Relaxed structures from a DFT study of interstitial C near the interface of Al2O3 on 4H-SiC(0001)

They can include metastable forms and reference structures, such as a clean host or a free molecule. Learned potentials proposed many of the starting structures, and made any amorphous part.

A periodic cell (Al50C76H4O81Si75), relaxed in r2SCAN:
286
Lattice="11.0974 0 0 -0.4268 11.0892 0 0.2194 0.2714 24.2736" pbc="T T T"
C 8.16 0.784 0.122
C 6.532 6.681 0.087
C 3.385 7.496 0.111
C 10.304 3.061 0.22
C 7.288 3.737 0.221
Si 4.695 6.14 0.243
C 0.417 8.183 0.204
C 5.568 9.618 0.156
C 0.043 0.07 0.286
C 5.163 1.51 0.322
C 8.663 8.9 0.258
C 2.571 10.445 0.266
C 2.188 2.308 0.361
C 1.269 5.213 0.364
C 9.427 5.957 0.441
Si 6.466 0.255 0.802
Si 8.582 2.51 0.798
Si 1.692 6.987 0.838
Si 6.871 8.393 0.762
Si 0.439 1.821 0.883
Si 5.582 3.287 0.851
Si 7.677 5.436 0.919
Si 3.913 9.163 0.857
Si 0.858 9.872 0.877
Si 8.986 10.668 0.851
Si 3.479 1.051 0.967
Si 2.628 4.04 0.957
Si 9.892 7.675 0.99
Si 10.681 4.721 1.051
C 5.11 5.79 1.893
C 6.464 0.263 2.726
C 8.591 2.501 2.736
C 6.883 8.402 2.714
C 3.459 1.038 2.817
C 0.487 1.784 2.778
C 5.593 3.216 2.781
C 2.641 4.024 2.829
C 7.748 5.452 2.818
C 1.752 6.949 2.759
C 9.87 7.688 2.847
C 3.88 9.173 2.75
C 0.908 9.902 2.773
C 9.017 10.645 2.754
C 10.723 4.719 2.884
C 4.751 6.231 3.152
Si 1.75 0.535 3.417
Si 9.863 1.283 3.399
Si 6.885 1.99 3.381
Si 3.917 2.763 3.45
Si 9.004 4.214 3.448
Si 6.057 4.931 3.45
Si 8.153 7.175 3.429
Si 2.182 8.67 3.411
Si 10.294 9.419 3.42
Si 7.313 10.133 3.378
Si 4.333 10.891 3.401
Si 0.92 3.492 3.454
Si 2.979 5.744 3.507
Si 0.052 6.459 3.458
Si 5.181 8.01 3.466
C 1.763 0.531 5.309
C 9.876 1.275 5.301
C 6.893 1.991 5.293
C 3.909 2.754 5.336
C 0.925 3.485 5.336
C 9.026 4.215 5.335
C 0.064 6.451 5.34
C 8.159 7.182 5.324
C 5.189 7.95 5.344
C 2.196 8.662 5.312
C 10.303 9.414 5.311
C 7.317 10.132 5.286
C 4.326 10.88 5.298
C 6.073 4.925 5.369
C 3.034 5.711 5.371
Si 6.465 0.273 5.923
Si 3.473 1.024 5.936
Si 0.486 1.759 5.942
Si 8.589 2.494 5.941
Si 4.782 6.186 5.946
Si 9.87 7.687 5.941
Si 0.913 9.895 5.939
Si 9.018 10.641 5.927
Si 5.632 3.228 5.96
Si 2.626 3.976 5.97
Si 10.733 4.717 5.954
Si 7.75 5.447 5.966
Si 1.763 6.948 5.977
Si 6.896 8.422 5.958
Si 3.897 9.166 5.958
C 6.452 0.272 7.813
C 3.472 1.022 7.822
C 0.49 1.759 7.828
C 8.582 2.499 7.831
C 5.619 3.236 7.843
C 2.627 3.979 7.848
C 10.733 4.718 7.839
C 7.758 5.469 7.843
C 4.763 6.203 7.839
C 9.877 7.69 7.821
C 6.886 8.418 7.84
C 3.894 9.16 7.846
C 0.917 9.888 7.826
C 9.015 10.641 7.815
C 1.768 6.937 7.853
Si 5.184 1.514 8.449
Si 10.73 11.117 8.446
Si 8.148 0.77 8.452
Si 2.201 2.254 8.465
Si 10.294 2.985 8.451
Si 7.323 3.757 8.478
Si 4.34 4.474 8.464
Si 1.342 5.206 8.477
Si 9.457 5.971 8.468
Si 6.474 6.687 8.483
Si 3.478 7.43 8.477
Si 0.482 8.164 8.471
Si 8.591 8.915 8.461
Si 5.606 9.643 8.483
Si 2.616 10.397 8.473
C 8.124 0.766 10.348
C 5.182 1.531 10.32
C 10.28 2.973 10.335
C 9.471 5.988 10.337
C 8.583 8.923 10.338
C 10.733 11.104 10.33
C 2.205 2.263 10.374
C 7.33 3.78 10.392
C 4.336 4.472 10.358
C 1.34 5.192 10.378
C 6.476 6.684 10.371
C 3.466 7.427 10.376
C 0.491 8.152 10.364
C 5.592 9.638 10.388
C 2.615 10.409 10.377
Si 0.481 1.747 10.92
Si 8.561 2.487 10.911
Si 5.628 3.25 10.941
Si 9.003 10.643 10.923
Si 6.412 0.278 11
Si 3.494 1.05 10.978
Si 2.631 3.988 10.964
Si 10.705 4.715 10.958
Si 4.772 6.202 10.973
Si 1.759 6.906 10.982
Si 9.868 7.71 10.982
Si 6.882 8.407 11.018
Si 3.883 9.149 10.98
Si 0.911 9.872 10.967
Si 7.801 5.522 11.053
H 0.508 1.698 12.395
O 10.609 4.666 12.542
H 4.734 6.174 12.466
O 6.185 0.333 12.631
O 8.433 2.429 12.572
O 5.609 3.188 12.613
O 2.771 4.008 12.645
O 1.834 6.861 12.648
O 9.757 7.891 12.636
O 6.917 8.27 12.617
O 3.752 9.244 12.634
O 0.887 9.684 12.614
O 9.076 10.734 12.557
O 3.634 1.143 12.656
O 8.034 5.676 12.689
Al 4.25 10.822 13.489
Al 4.005 2.904 13.579
Al 8.131 7.429 13.573
Al 9.349 4.144 13.657
Al 2.005 8.491 13.69
Al 10.171 9.448 13.701
Al 9.565 1.067 13.752
Al 6.906 2.369 13.765
Al 2.55 5.44 13.931
O 10.319 2.647 14.134
O 10.491 11.145 14.408
O 7.963 1.039 14.614
O 5.138 1.957 14.65
O 7.737 3.778 14.601
O 8.7 8.922 14.621
O 2.709 10.156 14.611
O 3.934 4.414 14.732
O 2.873 7.104 14.739
O 0.466 8.758 14.786
O 2.042 1.722 14.871
Al 1.105 11.095 14.866
Al 0.701 2.836 15.047
O 1.262 4.581 14.963
O 9.756 5.27 15.041
O 5.151 10.46 15.139
O 7.608 6.836 15.241
Al 7.929 5.152 15.725
Al 6.678 11.19 15.774
Al 0.129 5.522 15.973
Al 3.821 9.626 16.071
Al 8.136 8.4 16.217
Al 4.733 1.398 16.258
Al 4.437 4.423 16.417
Al 2.838 7.181 16.495
O 10.945 2.415 16.62
O 0.975 6.908 16.645
Al 0.367 8.635 16.609
O 0.587 10.706 16.606
O 6.227 4.406 16.756
O 4.532 8.011 16.811
O 6.393 1.388 16.896
O 2.316 8.902 16.876
O 7.363 10.028 16.891
O 3.466 11.135 17.027
O 4.047 2.804 17.131
O 9.692 8.473 17.143
O 8.88 5.079 17.302
O 3.249 5.554 17.271
Al 0.219 0.969 17.543
O 0.33 4.721 17.627
Al 6.837 2.961 17.68
Al 10.02 3.59 17.736
O 7.288 7.461 17.71
Al 1.908 10.484 17.853
O 8.515 2.638 18.07
Al 5.623 7.79 18.193
Al 8.649 6.497 18.339
O 1.83 1.151 18.352
Al 1.858 5.194 18.401
O 9.646 11.248 18.529
Al 3.271 2.151 18.574
O 0.562 9.093 18.589
Al 7.106 10.335 18.667
O 5.528 9.502 18.857
Al 9.883 9.098 18.962
O 10.607 2.641 19.222
O 2.366 3.587 19.202
O 6.153 3.465 19.347
O 4.61 1.203 19.419
Al 9.135 1.484 19.388
O 9.833 7.253 19.396
O 2.636 10.088 19.387
O 7.355 0.83 19.547
O 5.364 6.462 19.492
O 8.172 9.325 19.591
Al 4.286 10.49 19.628
O 8.146 5.51 19.736
O 1.656 6.457 19.669
Al 1.753 8.424 19.785
Al 6.484 5.119 19.916
Al 0.992 2.848 20.09
Al 5.915 2.035 20.425
O 3.397 8.169 20.471
Al 9.439 6.288 20.89
O 10.188 9.73 20.927
O 1.474 1.362 21.009
Al 4.385 6.907 21.002
O 9.59 1.187 21.198
O 0.658 4.185 21.175
Al 1.473 5.826 21.413
Al 8.514 9.218 21.386
O 4.511 10.357 21.396
Al 11.121 0.282 21.479
O 4.351 2.51 21.547
O 3.387 5.477 21.545
O 1.336 9.056 21.465
O 8.286 7.433 21.615
O 6.463 5.164 21.746
O 11.001 6.838 21.733
O 7.167 2.348 21.792
O 5.68 7.882 21.84
Al 2.993 9.386 21.928
O 9.231 4.698 22.012
O 7.257 10.374 21.954
Al 2.927 1.406 22.103
Al 8.235 0.96 22.381
Al 3.834 3.997 22.505
Al 7.634 3.968 22.524
Al 6.916 6.811 22.46
Al -0.012 8.515 22.526
Al 5.737 9.615 22.458
Al 10.824 4.198 22.729
O 3.373 8.076 22.992
O 2.729 10.944 23.005
O 0.381 0.336 23.132
O 2.519 2.772 23.146
O 9.35 9.131 23.109
O 1.219 5.247 23.206
H 5.357 1.785 23.501
H 9.687 6.273 23.625
C 4.447 4.607 24.256

A periodic cell (Al50C76H4O81Si75), relaxed in r2SCAN:
286
Lattice="11.0974 0 0 -0.4268 11.0892 0 0.2194 0.2714 24.2736" pbc="T T T"
C 8.16 0.784 0.122
C 6.532 6.681 0.087
C 3.385 7.496 0.111
C 10.304 3.061 0.22
C 7.288 3.737 0.221
Si 4.695 6.14 0.243
C 0.417 8.183 0.204
C 5.568 9.618 0.156
C 0.044 0.07 0.286
C 5.163 1.51 0.322
C 8.663 8.9 0.258
C 2.571 10.445 0.266
C 2.188 2.308 0.361
C 1.269 5.213 0.364
C 9.427 5.956 0.441
Si 6.465 0.255 0.802
Si 8.582 2.51 0.798
Si 1.692 6.987 0.838
Si 6.871 8.393 0.762
Si 0.439 1.82 0.883
Si 5.582 3.287 0.851
Si 7.677 5.436 0.919
Si 3.913 9.163 0.857
Si 0.858 9.872 0.877
Si 8.986 10.668 0.851
Si 3.48 1.051 0.967
Si 2.628 4.04 0.957
Si 9.892 7.675 0.99
Si 10.681 4.721 1.051
C 5.11 5.79 1.893
C 6.464 0.263 2.726
C 8.591 2.501 2.736
C 6.882 8.402 2.714
C 3.459 1.038 2.817
C 0.487 1.784 2.778
C 5.593 3.216 2.781
C 2.641 4.024 2.829
C 7.748 5.452 2.818
C 1.752 6.949 2.759
C 9.87 7.688 2.847
C 3.88 9.173 2.75
C 0.908 9.902 2.774
C 9.017 10.645 2.754
C 10.723 4.718 2.884
C 4.751 6.231 3.152
Si 1.75 0.535 3.417
Si 9.863 1.283 3.399
Si 6.885 1.99 3.381
Si 3.917 2.763 3.45
Si 9.004 4.214 3.448
Si 6.057 4.931 3.45
Si 8.153 7.175 3.429
Si 2.182 8.67 3.411
Si 10.294 9.419 3.42
Si 7.313 10.133 3.378
Si 4.333 10.891 3.401
Si 0.92 3.492 3.454
Si 2.979 5.744 3.507
Si 0.052 6.459 3.458
Si 5.181 8.01 3.466
C 1.763 0.531 5.309
C 9.876 1.275 5.301
C 6.893 1.99 5.293
C 3.909 2.754 5.336
C 0.925 3.485 5.336
C 9.026 4.215 5.335
C 0.064 6.451 5.34
C 8.159 7.182 5.324
C 5.189 7.95 5.344
C 2.196 8.662 5.312
C 10.303 9.414 5.311
C 7.317 10.132 5.286
C 4.326 10.88 5.298
C 6.073 4.925 5.369
C 3.034 5.711 5.371
Si 6.465 0.273 5.923
Si 3.473 1.024 5.936
Si 0.486 1.759 5.942
Si 8.589 2.494 5.941
Si 4.782 6.186 5.946
Si 9.87 7.687 5.941
Si 0.913 9.895 5.939
Si 9.018 10.64 5.927
Si 5.632 3.228 5.96
Si 2.626 3.976 5.97
Si 10.733 4.717 5.954
Si 7.75 5.447 5.966
Si 1.763 6.948 5.977
Si 6.896 8.422 5.958
Si 3.897 9.165 5.958
C 6.452 0.272 7.813
C 3.472 1.022 7.822
C 0.49 1.759 7.828
C 8.582 2.499 7.831
C 5.62 3.236 7.843
C 2.627 3.979 7.848
C 10.733 4.718 7.839
C 7.758 5.469 7.843
C 4.763 6.203 7.839
C 9.877 7.69 7.821
C 6.886 8.418 7.84
C 3.894 9.16 7.846
C 0.917 9.888 7.826
C 9.015 10.641 7.815
C 1.768 6.937 7.853
Si 5.184 1.514 8.449
Si 10.73 11.117 8.446
Si 8.148 0.769 8.452
Si 2.201 2.254 8.465
Si 10.294 2.985 8.451
Si 7.323 3.757 8.478
Si 4.34 4.474 8.464
Si 1.342 5.206 8.477
Si 9.457 5.97 8.468
Si 6.474 6.687 8.483
Si 3.478 7.43 8.477
Si 0.482 8.164 8.471
Si 8.591 8.915 8.461
Si 5.606 9.643 8.483
Si 2.616 10.397 8.473
C 8.124 0.766 10.348
C 5.182 1.531 10.32
C 10.28 2.973 10.335
C 9.471 5.988 10.337
C 8.583 8.923 10.338
C 10.733 11.104 10.33
C 2.205 2.263 10.374
C 7.33 3.78 10.392
C 4.336 4.472 10.358
C 1.34 5.192 10.378
C 6.476 6.684 10.371
C 3.466 7.427 10.376
C 0.491 8.152 10.364
C 5.592 9.638 10.388
C 2.615 10.409 10.377
Si 0.481 1.747 10.92
Si 8.561 2.487 10.911
Si 5.628 3.25 10.941
Si 9.003 10.643 10.923
Si 6.412 0.278 11
Si 3.494 1.05 10.978
Si 2.631 3.988 10.964
Si 10.705 4.715 10.958
Si 4.772 6.202 10.973
Si 1.759 6.906 10.982
Si 9.868 7.709 10.982
Si 6.882 8.407 11.018
Si 3.883 9.149 10.98
Si 0.911 9.872 10.967
Si 7.801 5.522 11.053
H 0.508 1.698 12.395
O 10.609 4.666 12.542
H 4.734 6.174 12.466
O 6.185 0.333 12.631
O 8.433 2.429 12.572
O 5.609 3.188 12.613
O 2.771 4.008 12.645
O 1.834 6.861 12.648
O 9.757 7.891 12.636
O 6.917 8.27 12.616
O 3.752 9.244 12.634
O 0.887 9.684 12.614
O 9.076 10.734 12.557
O 3.634 1.143 12.656
O 8.034 5.676 12.689
Al 4.25 10.822 13.489
Al 4.005 2.904 13.579
Al 8.131 7.429 13.573
Al 9.349 4.144 13.657
Al 2.005 8.49 13.69
Al 10.171 9.448 13.701
Al 9.565 1.067 13.752
Al 6.906 2.369 13.765
Al 2.55 5.44 13.931
O 10.319 2.647 14.134
O 10.491 11.145 14.408
O 7.963 1.039 14.614
O 5.138 1.957 14.65
O 7.737 3.778 14.601
O 8.7 8.922 14.621
O 2.709 10.156 14.611
O 3.933 4.414 14.732
O 2.873 7.104 14.739
O 0.466 8.758 14.786
O 2.042 1.722 14.871
Al 1.105 11.095 14.866
Al 0.701 2.836 15.047
O 1.262 4.581 14.963
O 9.756 5.27 15.041
O 5.151 10.46 15.139
O 7.608 6.836 15.241
Al 7.929 5.152 15.725
Al 6.678 11.19 15.774
Al 0.128 5.522 15.973
Al 3.821 9.626 16.071
Al 8.136 8.4 16.217
Al 4.733 1.398 16.258
Al 4.437 4.423 16.417
Al 2.838 7.181 16.495
O 10.945 2.415 16.62
O 0.975 6.908 16.645
Al 0.367 8.635 16.609
O 0.587 10.706 16.606
O 6.227 4.406 16.756
O 4.532 8.011 16.811
O 6.393 1.388 16.896
O 2.316 8.902 16.876
O 7.363 10.028 16.891
O 3.466 11.135 17.027
O 4.047 2.804 17.131
O 9.692 8.473 17.143
O 8.88 5.079 17.302
O 3.249 5.554 17.271
Al 0.219 0.969 17.543
O 0.33 4.721 17.627
Al 6.837 2.961 17.68
Al 10.02 3.59 17.736
O 7.288 7.461 17.71
Al 1.908 10.484 17.853
O 8.515 2.638 18.07
Al 5.623 7.79 18.193
Al 8.649 6.497 18.339
O 1.83 1.151 18.352
Al 1.858 5.194 18.401
O 9.646 11.248 18.529
Al 3.271 2.151 18.574
O 0.562 9.093 18.589
Al 7.106 10.335 18.667
O 5.528 9.502 18.857
Al 9.883 9.098 18.962
O 10.607 2.641 19.222
O 2.366 3.587 19.202
O 6.153 3.465 19.347
O 4.61 1.203 19.419
Al 9.135 1.484 19.388
O 9.833 7.253 19.396
O 2.636 10.088 19.387
O 7.355 0.83 19.547
O 5.364 6.462 19.492
O 8.172 9.325 19.591
Al 4.286 10.49 19.628
O 8.146 5.51 19.736
O 1.656 6.457 19.669
Al 1.753 8.424 19.785
Al 6.484 5.119 19.916
Al 0.992 2.848 20.09
Al 5.915 2.035 20.425
O 3.397 8.169 20.471
Al 9.439 6.288 20.89
O 10.188 9.73 20.927
O 1.474 1.362 21.009
Al 4.385 6.907 21.002
O 9.59 1.187 21.198
O 0.658 4.185 21.175
Al 1.473 5.826 21.413
Al 8.514 9.217 21.386
O 4.511 10.357 21.396
Al 11.122 0.282 21.479
O 4.351 2.509 21.547
O 3.387 5.477 21.545
O 1.335 9.057 21.465
O 8.286 7.433 21.615
O 6.463 5.164 21.746
O 11.001 6.838 21.733
O 7.168 2.348 21.792
O 5.679 7.882 21.84
Al 2.993 9.386 21.928
O 9.231 4.698 22.012
O 7.257 10.374 21.954
Al 2.927 1.406 22.103
Al 8.235 0.96 22.381
Al 3.835 3.997 22.505
Al 7.634 3.968 22.524
Al 6.916 6.811 22.46
Al -0.012 8.516 22.526
Al 5.737 9.615 22.458
Al 10.825 4.198 22.729
O 3.373 8.076 22.993
O 2.73 10.944 23.005
O 0.381 0.336 23.132
O 2.519 2.771 23.146
O 9.35 9.13 23.109
O 1.219 5.247 23.206
H 5.357 1.785 23.501
H 9.688 6.273 23.625
C 4.447 4.607 24.256

A periodic cell (Al50C76H4O81Si75, charge +1, net moment 1 μB), relaxed in r2SCAN:
286
Lattice="11.0974 0 0 -0.4268 11.0892 0 0.2194 0.2714 24.2736" pbc="T T T"
Si 5.013 5.867 0.015
C 8.206 0.789 0.149
C 4.35 4.2 0.081
C 6.689 6.621 0.099
C 5.592 9.598 0.114
C 10.369 3.095 0.221
C 7.363 3.722 0.201
C 8.713 8.913 0.233
C 2.615 10.493 0.25
C 0.034 0.128 0.272
C 5.221 1.451 0.334
C 0.463 8.194 0.261
C 2.239 2.329 0.361
C 1.355 5.249 0.36
C 9.543 5.97 0.418
Si 6.908 8.375 0.735
Si 6.524 0.233 0.801
Si 8.647 2.509 0.793
Si 5.679 3.176 0.845
C 3.425 7.522 0.835
Si 0.887 9.933 0.823
Si 0.485 1.847 0.888
Si 7.822 5.425 0.869
Si 3.942 9.3 0.905
Si 9.016 10.683 0.88
Si 3.517 1.073 0.986
Si 2.695 4.042 0.963
Si 1.651 7.009 0.959
Si 9.919 7.696 1.003
Si 10.76 4.734 1.056
C 4.289 6.653 1.463
C 6.477 0.308 2.733
C 8.615 2.537 2.729
C 5.613 3.287 2.744
C 6.887 8.45 2.697
C 0.906 9.965 2.744
C 3.475 1.101 2.832
C 0.502 1.83 2.783
C 2.637 4.072 2.829
C 7.737 5.493 2.765
C 4.667 6.342 2.812
C 1.695 6.995 2.85
C 3.89 9.281 2.805
C 9.018 10.674 2.773
C 10.725 4.762 2.889
C 9.863 7.726 2.852
Si 1.76 0.586 3.42
Si 9.877 1.317 3.401
Si 6.909 2.043 3.371
Si 3.918 2.822 3.438
Si 8.999 4.248 3.433
Si 6.025 5.019 3.364
Si 8.143 7.226 3.408
Si 5.181 8.077 3.443
Si 2.172 8.742 3.426
Si 10.3 9.463 3.422
Si 7.318 10.177 3.389
Si 4.348 10.972 3.439
Si 0.918 3.532 3.465
Si 2.955 5.79 3.505
Si 0.017 6.497 3.503
C 1.76 0.578 5.311
C 9.872 1.321 5.301
C 6.883 2.053 5.279
C 3.898 2.809 5.321
C 0.914 3.534 5.341
C 9.002 4.267 5.32
C 6.009 5.031 5.269
C 8.147 7.236 5.305
C 5.176 7.996 5.319
C 2.185 8.72 5.32
C 10.301 9.459 5.312
C 7.309 10.182 5.292
C 4.326 10.944 5.322
C 3.027 5.767 5.359
C 0.04 6.493 5.367
Si 6.462 0.33 5.931
Si 3.466 1.078 5.941
Si 0.48 1.803 5.945
Si 8.581 2.542 5.934
Si 5.611 3.297 5.92
Si 7.723 5.511 5.926
Si 4.748 6.261 5.944
Si 9.856 7.736 5.947
Si 0.905 9.947 5.949
Si 9.014 10.686 5.93
Si 2.615 4.027 5.966
Si 10.713 4.76 5.961
Si 1.746 7 5.976
Si 6.884 8.472 5.951
Si 3.889 9.222 5.955
C 6.448 0.321 7.815
C 3.464 1.07 7.822
C 0.482 1.798 7.827
C 8.574 2.54 7.821
C 5.612 3.295 7.809
C 2.616 4.025 7.841
C 10.716 4.755 7.838
C 7.732 5.511 7.808
C 4.749 6.251 7.828
C 9.861 7.733 7.821
C 6.873 8.463 7.832
C 3.888 9.205 7.843
C 0.908 9.931 7.832
C 9.008 10.682 7.816
C 1.757 6.98 7.851
Si 5.177 1.564 8.437
Si 10.285 3.021 8.447
Si 8.142 0.811 8.453
Si 2.191 2.297 8.461
Si 7.314 3.799 8.458
Si 4.33 4.521 8.453
Si 1.328 5.247 8.473
Si 9.438 6.008 8.453
Si 6.46 6.733 8.472
Si 3.465 7.478 8.477
Si 0.47 8.206 8.472
Si 8.578 8.957 8.461
Si 5.597 9.689 8.484
Si 2.607 10.44 8.475
Si 10.723 11.157 8.452
C 5.174 1.569 10.311
C 10.271 3.001 10.325
C 4.329 4.508 10.345
C 9.454 6.017 10.323
C 8.571 8.955 10.336
C 10.726 11.136 10.336
C 8.118 0.797 10.351
C 2.196 2.297 10.366
C 7.322 3.812 10.37
C 1.327 5.224 10.373
C 6.464 6.721 10.355
C 3.456 7.466 10.376
C 0.48 8.186 10.366
C 5.583 9.676 10.394
C 2.606 10.444 10.381
Si 0.475 1.781 10.92
Si 8.555 2.519 10.902
Si 5.624 3.286 10.924
Si 2.623 4.019 10.95
Si 10.688 4.74 10.948
Si 8.997 10.671 10.921
Si 6.402 0.316 11.002
Si 3.482 1.085 10.973
Si 7.782 5.552 11.036
Si 4.763 6.238 10.966
Si 1.748 6.937 10.977
Si 9.855 7.735 10.972
Si 6.873 8.439 11.019
Si 3.874 9.188 10.988
Si 0.903 9.903 10.98
H 0.515 1.728 12.394
O 10.579 4.661 12.53
H 4.732 6.204 12.458
O 6.174 0.38 12.642
O 8.431 2.458 12.563
O 5.618 3.203 12.597
O 2.773 4.017 12.627
O 1.828 6.882 12.64
O 9.741 7.894 12.628
O 6.911 8.293 12.618
O 3.744 9.289 12.647
O 0.884 9.704 12.629
O 9.077 10.733 12.561
O 3.616 1.175 12.656
O 7.992 5.695 12.668
Al 4.044 2.921 13.545
Al 4.223 10.869 13.512
Al 9.337 4.076 13.634
Al 8.107 7.398 13.557
Al 6.89 2.33 13.739
Al 2.009 8.475 13.692
Al 10.127 9.432 13.692
Al 9.56 1.031 13.778
Al 2.539 5.408 13.928
O 10.325 2.602 14.127
O 10.427 11.087 14.484
O 7.951 1.014 14.604
O 5.119 1.93 14.642
O 7.719 3.736 14.584
O 8.687 8.876 14.637
O 3.935 4.385 14.703
O 2.698 10.096 14.681
O 2.821 7.063 14.756
O 0.452 8.778 14.784
O 1.257 4.507 14.933
Al 1.041 10.945 14.934
O 1.985 1.566 14.976
Al 0.706 2.75 15.049
O 9.733 5.227 14.997
O 7.583 6.792 15.225
O 5.076 10.538 15.225
Al 7.924 5.106 15.695
Al 6.68 11.195 15.791
Al 0.104 5.447 15.925
Al 3.769 9.568 16.142
Al 4.727 1.259 16.244
Al 8.063 8.353 16.205
Al 4.432 4.315 16.382
Al 2.792 7.107 16.518
O 10.932 2.342 16.612
O 0.887 6.863 16.613
Al 0.301 8.572 16.584
O 0.535 10.543 16.704
O 6.206 4.346 16.755
O 4.484 7.955 16.801
O 6.389 1.362 16.915
O 7.355 10.003 16.876
O 2.259 8.808 16.959
O 3.988 2.688 17.066
O 3.235 5.451 17.215
O 9.605 8.362 17.227
O 3.496 11.011 17.227
O 8.894 5.045 17.268
Al 0.27 0.928 17.527
O 0.353 4.63 17.548
Al 6.832 2.935 17.705
Al 10.034 3.538 17.727
O 7.21 7.42 17.667
O 8.518 2.629 18.115
Al 1.842 10.234 18.063
Al 8.635 6.505 18.233
Al 5.564 7.754 18.198
Al 1.905 4.958 18.325
O 1.82 0.948 18.427
O 9.603 11.243 18.438
Al 3.239 2.02 18.521
Al 7.036 10.302 18.645
O 0.435 8.956 18.691
O 5.466 9.484 18.787
Al 9.768 9.484 18.879
O 10.662 2.609 19.207
O 2.35 3.429 19.158
O 6.132 3.449 19.349
O 4.615 1.264 19.418
Al 9.16 1.478 19.421
O 9.98 6.811 19.39
O 7.345 0.79 19.532
O 5.191 6.515 19.545
O 8.101 9.226 19.508
Al 4.299 10.593 19.479
O 7.936 5.592 19.61
O 1.68 6.209 19.553
O 2.693 9.947 19.604
Al 0.479 7.48 19.695
Al 6.309 5.126 19.902
Al 1 2.819 20.179
Al 5.979 2.022 20.451
O 10.09 9.717 20.732
Al 9.164 6.08 20.82
O 9.738 1.129 21.117
O 1.601 1.376 21.077
O 0.734 4.217 21.202
Al 4.348 6.945 21.188
Al 8.487 9.173 21.343
O 4.454 10.404 21.278
O 3.437 5.244 21.411
Al 1.733 5.872 21.433
O 2.88 7.845 21.387
Al 2.732 9.595 21.395
O 0.268 7.162 21.485
O 5.901 8.228 21.476
Al -0.175 11.189 21.533
O 4.521 2.482 21.622
O 8.329 7.371 21.636
O 6.541 5.139 21.706
O 7.324 2.336 21.76
O 1.075 9.849 21.904
O 9.302 4.682 21.962
O 7.355 10.449 21.954
Al 3.068 1.463 22.134
Al 5.753 9.775 22.338
Al 8.471 0.969 22.392
Al 6.752 6.941 22.389
Al 3.983 3.976 22.523
Al 7.676 3.959 22.496
Al 0.086 8.572 22.64
Al 10.922 4.211 22.725
O 4.844 6.713 22.853
O 9.431 9.121 23.074
O 2.938 11.078 23.07
O 11.065 0.624 23.163
O 2.589 2.841 23.151
O 1.214 5.409 23.205
H 5.409 1.747 23.516
H 9.767 6.302 23.601
